First-principles data

compound & space group & method & formation energy [eV/atom] \\
\hline
Ba$_{4}$MgSb$_{3}$O$_{12}$ & Im-3m & r2SCAN meta-GGA & -2.43 \\
TaVSn & Cmcm & r2SCAN meta-GGA & -0.04 \\
NaOsCl5 & C2/c & r²SCAN+rVV10 & -1.02 \\
Y$_{6}$Ni$_{2}$Cu & Immm & r2SCAN meta-GGA & -0.20 \\
La$_{2}$ZnMoO$_{6}$ & P-1 & r²SCAN+U & -2.88 \\
NbMnCo & Imma & r2SCAN meta-GGA & -0.08 \\
Ca$_{2}$PuO$_{5}$ & C2/c & r2SCAN meta-GGA & -3.07 \\
Li$_{5}$ScPd$_{6}$ & Cmmm & r2SCAN meta-GGA & -0.54 \\
K$_{3}$NpO$_{4}$(OH)$_{2}$ & Pccn & r2SCAN meta-GGA & -2.11 \\
Y$_{2}$AuGa$_{8}$ & P4/mmm & r2SCAN meta-GGA & -0.41 \\
NdTeF & P4/nmm & r2SCAN meta-GGA & -2.90 \\
Tl$_{2}$NpCl$_{6}$ & P2$_{1}$/c & r²SCAN+rVV10 & -1.81 \\
Pr$_{2}$Zn$_{5}$Sn & Cmcm & r2SCAN meta-GGA & -0.51 \\
Sm$_{2}$(Se$_{2}$O$_{5}$)$_{2}$(SeO$_{3}$) & P2$_{1}$/c & r²SCAN+rVV10 & -1.69 \\
ZrNbZn$_{4}$ & F-43m & r2SCAN meta-GGA & -0.28 \\
MgBeB$_{14}$ & Imma & r2SCAN meta-GGA & -0.15 \\